Calculated properties

MoSi2-type Ti2Zn, (110) face, 6.4 Å thick film by GGA-PBE → nearest-neighbor distance averaged over all atoms 2.699 Å, distance between the top and bottom atomic planes of the slab 4.376 Å, minimum atomic pair distance r_min 2.651 Å